amorphous SiBCN with 8 at.% H (Si$_{28}$B$_{24}$N$_{54}$C$_8$H$_{10}$ model), one CO2 molecule, at one cell's lowest site, centred 3.12 Å from the nearest atom of the undisturbed glass, closest contact O to H 2.53 Å
functional: rev-vdW-DF2 on r2SCAN+rVV10 geometries
remark: not checked against measurements; the glass is a bond-switching model; for the intact gas, which may also react with the glass
E$_{sol}$ (vs. free gas, < 0 if bound): -0.54 eV

Pbcn ZrO$_2$ (100) slab in vacuum (8 cation layers), indexed on a 5.0 × 5.6 × 5.2 Å cell, bare
functional: HSE06 on r2SCAN+rVV10 geometries
remark: not checked against measurements; the Pbcn crystal isn't quite a minimum; it may have no barrier to the lower form; only metastable
surface energy σ (mean of both faces): 1.97 J m⁻²
energy with respect to the bulk monoclinic (P21/c) phase: 559.1 meV per cation
vacuum-level difference ΔE$_{vac}$ between the two sides (absolute value): 0.00 eV

gas-phase reaction Al(CH3CH(CH2)CH3)2(hfac) → Al(CH3CH(CH2)CH3)(CH3CHCH2)(hfac) + CH3, hfac: hexafluoroacetylacetonate
functional: a collision-limit estimate on r2SCAN-D4//PBE0-D3(BJ) with Lindemann falloff
remark: not checked against measurements
upper-limit log10 k (k in s⁻¹) at 300 °C with 100 Pa of N$_2$ as bath gas: -2.2

isolated neutral Ta–W diatomic system, lowest electronic state found, the interaction energy over the bare nuclei's repulsion
functional: scalar-relativistic r2SCAN
remark: not checked against measurements
φ(r = 0.45 Å): 0.0413
φ(r = 0.5 Å): 0.0323
φ(r = 0.6 Å): 0.0196
φ(r = 0.7 Å): 0.0123
φ(r = 0.8 Å): 0.00787
φ(r = 0.9 Å): 0.00509

non-crystalline In-Zn oxide of metal composition In:Zn = 1:1, Zn atom (bonded to 4 O at 1.87 to 2.34 Å), defect-free, quenched sample 1
functional: LAK on r2SCAN geometries
remark: such values missed their lab check; a learned potential made the glass
⁶⁷Zn NMR quadrupolar coupling parameter C_Q: 47.8 MHz

reaction Hf(NH$_2$)$_2$(g) + e⁻ → Hf(NH$_2$)⁺(g) + NH$_2$(g) + 2e⁻
functional: PBE0-D3(BJ)//ωB97X-D3(BJ)
remark: not checked against measurements; the spin-orbit correction may lower a closed shell slightly too much
thermochemical threshold at 0 K: 10.60 eV

bare W(110), reaction [CH3S]* + MoCl5 → Cl* + [CH3S]MoCl4* at a full inhibitor layer of methanethiol (bound by MeSH → CH3S* + ½ H2; 8.1 per nm²), 1.48 nm² cell, gas at 10 Pa
functional: transition-state theory on optB88-vdW//r2SCAN+rVV10
remark: not checked against measurements; a lower path may exist; a product has no bond to the surface, and might desorb; each molecule is taken to wait as the bound ion; from a constrained structure, not a true saddle; with estimated vibrations
log10 of the rate constant of the reverse reaction in s⁻¹ at 400 °C: -7.7

TiP-type HfP [P63/mmc], r2SCAN structure
functional: PBEsol + Boltzmann transport with a constant mean free path
remark: the same calculation in r2SCAN missed its lab check
apparent charge-carrier density from the modulus of the mean Hall constant at 295 K: 0.601 ×10²² cm⁻³
μ$_H$/λ at 295 K (mean free path λ in nm): 3.92 cm²/(V s)

Pca2₁ Hf$_{0.5}$Zr$_{0.5}$O$_2$ with 6.25% Ti on the cation sites, (001) film at +2% biaxial strain, one quasi-random Hf15Zr15Ti2O64 cell, uniform polarization reversal with oxygen crossing the cation planes, through Pbcm
functional: r2SCAN+rVV10
remark: not checked against measurements
polarization reversal barrier: 153.0 meV per formula unit
ΔE(reversed − initial), same dopant site occupancy: 0.7 meV per formula unit
spontaneous polarisation along c, taken as half the switched charge: 74.6 μC/cm2

8-cation-layer unsupported (010) slab of polar Pmn2_1 HfO$_2$, indexed on a 3.4 × 5.1 × 3.8 Å cell, bare
functional: r2SCAN+rVV10
remark: not checked against measurements; it may have no barrier to the lower form; only metastable
mean bond length of surface oxygen with 2 cation neighbours: 1.98 Å
Bader partial charge averaged over surface oxygen atoms bridging 2 cations: -1.24 e
mean bond length of surface oxygen with 4 cation neighbours: 2.21 Å
Bader partial charge averaged over surface oxygen atoms bridging 4 cations: -1.35 e

TiN(111) fully covered by F atoms sitting where the next N layer would be, reaction Mo(CO)6 → Mo(CO)5* + CO, 0.93 nm² cell, gas at 10 Pa
functional: transition-state theory on rev-vdW-DF2//r2SCAN+rVV10
remark: this method missed its lab check on sticking probabilities; the saddle may be that of another motion
Arrhenius activation energy E$_a$ with the adsorbed state as initial state, T = 250 °C: 1.60 eV
log10 of the rate constant from the adsorbed state in s⁻¹ at 250 °C: -1.4
log10 of the rate constant of the reverse reaction in s⁻¹ at 250 °C: 8.6
log10 of the reactive uptake coefficient at 250 °C: -16.2

Al$_{0.5}$Ga$_{0.5}$N grown pseudomorphically on GaN(0001), Ga atom (bonded to 4 N at 1.96 to 1.97 Å; 6.0 Å into the Al0.5Ga0.5N from the interface at the N face (000-1) of GaN) in a stack
functional: PBEsol ΔSCF on HSE06 geometries
remark: atoms' shifts narrowly missed their lab check; one small model of the interface; the alloy is an ordered stand-in; includes this model's interface dipole
Ga 2p binding energy shift relative to the average inside the GaN layer: 0.19 eV
initial-state ΔBE(Ga 2p) vs. mean line in the GaN interior: 0.13 eV
final-state term of ΔE$_B$(Ga 2p) relative to the mean line in the GaN interior: 0.06 eV